Calculations on Si on C's site near the interface of SiO2 on 4H-SiC(11-20) (0.5 Å into the 4H-SiC from interface 1, at a site bonded to 4 Si) with HSE06 (remark: one site in one model; shallow levels aren't counted; includes a wider rearrangement of the stack; involves a charge that breaks a bond of the interface's own) yield a stable charge with the Fermi level at the VBM of 4H-SiC of 2 e and a stable charge with the Fermi level at the CBM of 4H-SiC of -2 e.